| Formula | Symmetry | Case | Theory | Remark | Heat of formation [eV per atom] |
|---|---|---|---|---|---|
| VPdIr2Pt2 | C2/m | superlattice period 1 + 1 | OFR2 | doubtful: it includes the strain energy of another functional's geometry | -0.17 |
| Ti3GeN | Cmcm | - | GGA-PBEsol | - | -1.29 |
| Ba2CuAgSb2 | P-6m2 | superlattice period 1 + 1 | HSE06 hybrid DFT | - | -0.89 |
| CrFeSiGe | P4/nmm | 1 + 1 superlattice | rSCAN | doubtful: it includes the strain energy of another functional's geometry | 0.18 |
| GdZn2Ge2 | I4/mmm | - | MACE-MPA-0 (machine-learned potential) | - | -0.37 |
| ScNbO4 | P21212 | - | HSE06 hybrid DFT | - | -3.17 |
| Ba2Au3Al4As | P-4m2 | - | TM | doubtful: it includes the strain energy of another functional's geometry | -0.51 |
| Ta3Ag | P4/mmm | - | HSE06 hybrid DFT | doubtful: it includes the strain energy of another functional's geometry | 0.23 |